First-principles data

## Cd₂BiCl [P6̄m2, No. 187]
DFT (PBEsol) results
remark: without LO-TO splitting
ω_max(Γ): 150 cm^-1

## Li₃Al₂Bi₂ [C2/m, No. 12]
PET-MAD-S 1.6 (machine-learned potential) results
remark: without LO-TO splitting
ω_max(Γ): 387 cm^-1

## NiPb3P4 [I-42m]
MACE-MPA-0 (machine-learned potential) results
remark: without LO-TO splitting
ω_max(Γ): 302 cm^-1

## SrFe2HfO6 [R32]
MACE-MPA-0 (machine-learned potential) results
remark: without LO-TO splitting
ω_max(Γ): 584 cm^-1

## Rb₃GaP₂ [C2/c, No. 15]
PET-OMat-S (machine-learned potential) results
remark: without LO-TO splitting
ω_max(Γ): 465 cm^-1

## tetragonal PbTiO₃ [P4mm, No. 99], +4.5% uniaxial strain along [110]
DFT (PBEsol) results
remark: doubtful; without LO-TO splitting
ω_max(Γ): 605 cm^-1
observed: unstrained PbTiO3 (tetragonal, P4mm): highest zone-centre phonon = 794 cm⁻¹ (single crystal, A1(LO3) mode, Raman)

## KLiAu2S2 [Amm2]
DFT (PBE) results
remark: without LO-TO splitting
ω_max(Γ): 322 cm^-1

## PtS [P42/mmc]
GFN1-xTB (tight binding) results
remark: doubtful: it relaxed to a cell whose proportions differ from the given one's by over 8%; without LO-TO splitting
ω_max(Γ): 370 cm^-1